Simulation summary

## tetragonal YPd<sub>2</sub>P<sub>2</sub> in P4/nmm
r²SCAN results
states at the Fermi level: 0.28 per eV per atom

## CmPt2 in Fd-3m
r²SCAN results
states at the Fermi level: 0.37 per eV per atom

## La2Pt3ZnSi4 in P-4m2
r²SCAN results
states at the Fermi level: 0.34 per eV per atom

## orthorhombic Sc<sub>2</sub>Te in Pnma
r²SCAN results
states at the Fermi level: 0.80 per eV per atom